At the r²SCAN level, the YPd2In2 (010) surface (space group P2_1/m, monoclinic) shows an electron work function of 3.99 eV.

According to r²SCAN, VAlB (space group Cmcm, orthorhombic) (remark: the magnetic order is undecided) has a highest magnetic moment on any atom of 0.19 Bohr magnetons, a magnetization of 0.08 T, a modulus of the electron spin polarization P(EF) of 26 % and an energetic preference for ferromagnetism over the lowest-lying alternative ordering of 0.0 meV per magnetic atom.

According to r²SCAN+U, LiCr3O8 (space group Pnnm, orthorhombic) has a calculated bandgap of 1.95 eV.

According to r²SCAN, MgCd5 (space group P-62m, hexagonal) has a proportion of the equilibrium crystal habit covered by {0001} faces of 39.9 %.

According to r²SCAN, Ca2V2O7 (space group P-1, triclinic) has an electron polaron level below the CBM of 1.80 eV, an electron self-trapping energy of 0.86 eV and a small electron polaron binding energy on a metal or metalloid site of 0.86 eV.

At the r²SCAN+rVV10 level, the (001) surface of K3SeI (space group Pnma) shows a γ_surf of 0.27 J m-2.

At the GGA-PBEsol level, Zr7Pd16Ga8Po (space group Fm-3m, cubic) shows a density ρ of 9.82 g/cm3, an energy relative to competing phases of 106 meV/atom and a D(EF) of 0.74 per eV per atom.

At the r²SCAN+rVV10, with faces that a learned potential relaxed and DFT didn't level, AgCuCdSiS4 (space group Pc, monoclinic) shows an energy of formation of a 5 nm nanocrystal based on surface slabs optimised with an ML potential instead of DFT of -0.513 eV atom⁻¹.

According to r²SCAN, against HSE06's band edges, an antimony-for-tellurium substitution (Sb_Te) in CuZn2AlTe4 (space group I-42m, tetragonal) has a trap depth of the deepest defect level, relative to the nearest band edge of 0.53 eV and a dopant acceptor level above the VBM of 0.53 eV.

At the r²SCAN+U level, Y7Mn8SiTe8O48 (space group P1, triclinic) (remark: the magnetic order is undecided) shows a net magnetic moment μ of 0.12 μ_B/atom.

At the r²SCAN level, Mg3RhIn (space group Cmcm, orthorhombic) shows a density ρ of 4.95 g/cm3, an energy relative to competing phases of -35 meV/atom, a cohesive energy of the solid of 2.97 eV atom⁻¹ and a D(EF) of 0.32 per eV per atom.

According to r²SCAN, the HfTa2B4 (100) surface (space group Immm, orthorhombic) has an electron work function of 4.05 eV.